{"compound": "ordered GaP0.5Sb0.5", "space_group": "I-42d", "system": "(110) slab, 4.1 Å thin film", "method": "HISS", "remark": "doubtful: it includes the strain energy of another functional's geometry", "E_surf [J/m2]": 0.6}
{"compound": "MgCoF5", "space_group": "C2/c", "system": "neutral magnesium-site vacancy, supercell size: 28 atoms", "method": "r²SCAN", "remark": "not the ground state", "M_tot per cell [Bohr magnetons]": 16, "highest spin moment of any atom [Bohr magnetons]": 3.343}
{"compound": "Y9In3O2", "space_group": "P-3m1", "system": "lead dopant on an indium site (site 1 of 2), substituted fraction x = 1/6", "method": "r²SCAN", "substitution energy E_sub [eV]": 0.2}
{"compound": "Ga5Al2P5As2", "space_group": "Cm", "system": "neutral Ga vacancy (site 5 of 5), 28-atom cell", "method": "LAK", "calculated maximum gap around the Fermi energy [eV]": 1.853, "calculated gap between the highest occupied and lowest unoccupied levels [eV]": 0.000}
{"compound": "Sn2SiSeS3", "space_group": "Cm", "method": "GGA-PBEsol", "m_e* [m0]": 0.44}
{"compound": "W2Co", "space_group": "I4/mcm", "system": "(101) slab, 5.5 Å thin film", "method": "r²SCAN", "average nearest-neighbor distance [angstrom]": 2.431, "slab thickness between the outermost nuclei [angstrom]": 3.956, "minimum distance between any two atoms [angstrom]": 2.355}
{"compound": "Zr2N2O", "space_group": "C2/m", "system": "(100) slab, 15.6 Å thin film", "method": "SCAN+rVV10", "electron affinity χ [eV]": 2.5}
{"compound": "Ga2AlP2Sb", "space_group": "Cm", "system": "(010) slab, 4.0 Å thin film", "method": "HSE06", "ionisation energy [eV]": 5.9}
{"compound": "Ni3Al2", "space_group": "Fdd2", "method": "GGA-PBEsol", "cell volume per atom [Å3/atom]": 12}
{"compound": "MgZn7S5Se3", "space_group": "P3m1", "system": "As substituting for S (site 5 of 5), 1 in 15", "method": "GGA-PBEsol", "substitution energy E_sub [eV]": 2.7}
{"compound": "L12 CoPt3", "system": "gallium dopant on a platinum site, 4.17% Ga substitution", "method": "r²SCAN", "DOS near E_F (about ±0.4 eV) [states/eV per atom]": 0.731, "spin polarisation of the electronic states near the Fermi level [%]": -23.87, "M_tot per cell [Bohr magnetons]": 23.29, "highest spin moment of any atom [Bohr magnetons]": 2.233}
{"compound": "Cs2Fe2TeI7", "space_group": "P1", "system": "middle impurity pair", "method": "r2SCANh", "remark": "not the ground state; doubtful: it includes the strain energy of another functional's geometry", "pair association energy (negative favors association) [eV]": -0.756}
{"compound": "Ti2Hf3C3N2", "space_group": "R3m", "system": "neutral carbon-site vacancy (site 3 of 3), 40-atom simulation cell, with respect to the elemental phases", "method": "GGA-PBEsol", "ΔE_f [eV]": 1.4}
{"compound": "ordered Mg0.25Zn0.75Pd", "space_group": "P4/mmm", "method": "HSE06", "bulk modulus K [GPa]": 132}
{"compound": "Cu2HgSnS4", "space_group": "I-42m", "system": "titanium dopant on a tin site, substituted fraction x = 1/4", "method": "GGA-PBEsol", "calculated gap between the highest occupied and lowest unoccupied levels [eV]": 0.105}
{"compound": "Ti5Au2Al", "space_group": "I4/mmm", "method": "EAM (force field)", "cell volume per atom [Å3/atom]": 18}
{"compound": "Hf2Ga2Al", "space_group": "Fdd2", "method": "r2SCAN+SOC", "DOS near E_F (about ±0.2 eV) [states/eV per atom]": 0.475}
{"compound": "PtAg3", "space_group": "Pm-3m", "system": "bismuth dopant on a platinum site, substituted fraction x = 1/8", "method": "PET-MAD-S 1.6 (machine-learned potential)", "substitution energy E_sub [eV]": 0.4}
{"compound": "ordered In0.5Al0.5As", "space_group": "P3m1", "system": "magnesium dopant on an aluminum site, substituted fraction x = 1/9", "method": "r²SCAN", "substitution energy E_sub [eV]": 0.4}
{"compound": "Ca2Cu4AlGe3", "space_group": "C222", "system": "iron dopant on a copper site (site 2 of 3), substituted fraction x = 1/12", "method": "r²SCAN", "DOS near E_F (about ±0.4 eV) [states/eV per atom]": 0.383, "spin polarisation of the electronic states near the Fermi level [%]": -2.58, "highest spin moment of any atom [Bohr magnetons]": 2.732}
{"compound": "Er", "space_group": "P63/mmc", "system": "(10-10) slab, 6.1 Å thin film", "method": "GGA-PBEsol", "WF [eV]": 3.1, "experimental value": "Er (P63/mmc): work function = 3.2 eV"}
{"compound": "Ti3Nb2VN6", "space_group": "Pmm2", "system": "tungsten dopant on a niobium site (site 1 of 2), substituted fraction x = 1/8", "method": "GGA-PBEsol", "substitution energy E_sub [eV]": 2.0}
{"compound": "RbCrSe2", "space_group": "R-3m", "system": "(11-20) surface, 5.7 Å film", "method": "r²SCAN", "magnetic moment per atom [Bohr magnetons per atom]": 0.8}
{"compound": "Rb2KTeH", "space_group": "P4/mmm", "system": "neutral hydrogen-site vacancy, supercell size: 40 atoms", "method": "vdW-DF-cx", "M_tot per cell [Bohr magnetons]": 1, "highest spin moment of any atom [Bohr magnetons]": 0.158}
{"compound": "FeCo3Pt2Ni6", "space_group": "Immm", "method": "r2SCAN+rVV10", "remark": "doubtful: it includes the strain energy of another functional's geometry", "formation energy [eV per atom]": -0.1}
{"compound": "Ga2Al3N5", "space_group": "Imm2", "system": "Cd substituting for Al (site 2 of 2), 1 in 15", "method": "r2SCAN+rVV10", "substitution energy E_sub [eV]": 6.2}
{"compound": "La2Ir2Pt2P3", "space_group": "I-4m2", "system": "neutral phosphorus-site vacancy (4-fold site), supercell size: 36 atoms", "method": "r²SCAN", "DOS near E_F (about ±0.4 eV) [states/eV per atom]": 0.376}
{"compound": "Y4ScAs5", "space_group": "I4/m", "method": "HSE06", "DOS near E_F (about ±0.2 eV) [states/eV per atom]": 0.061}
{"compound": "HfTi5N4O6", "space_group": "Cm", "system": "phosphorus dopant on a nitrogen site (site 1 of 4), substituted fraction x = 1/12", "method": "r2SCAN+D3(BJ)-ATM", "calculated maximum gap around the Fermi energy [eV]": 1.423, "calculated gap between the highest occupied and lowest unoccupied levels [eV]": 1.423}
{"compound": "B2 IrAl", "space_group": "Pm-3m", "system": "Sn substituting for Ir, 1 in 16", "method": "r²SCAN", "DOS near E_F (about ±0.4 eV) [states/eV per atom]": 0.369}
{"compound": "HfCrAl4", "space_group": "Pmma", "system": "(001) slab, 13.1 Å thin film", "method": "HSE12", "DOS near E_F (about ±0.2 eV) [states/eV per atom]": 0.235, "spin polarisation of the electronic states near the Fermi level [%]": 24.95, "highest spin moment of any atom [Bohr magnetons]": 3.788}
{"compound": "Ba2TiRuO6", "space_group": "Cmmm", "system": "lanthanum dopant on a barium site, substituted fraction x = 1/6", "method": "GGA-PBEsol", "DOS near E_F (about ±0.4 eV) [states/eV per atom]": 0.324, "M_tot per cell [Bohr magnetons]": 0.099, "highest spin moment of any atom [Bohr magnetons]": 0.617}